Calculated properties

formula, case, functional, remark, shortest Cl–Rh_surf bond distance [angstrom], length of the longest bond from chlorine to surface rhodium [angstrom], perpendicular height above the outermost heavy atom of the adsorbate-free substrate [angstrom]
bare Rh(111), "Cl atom (bonded to 3 Rh of the surface) of reacted AlCl3 (split into AlCl2 (on Rh) and Cl (on Rh)), coverage 1.01 per nm²", r2SCAN+rVV10, other products may be lower, 2.40, 2.42, 1.9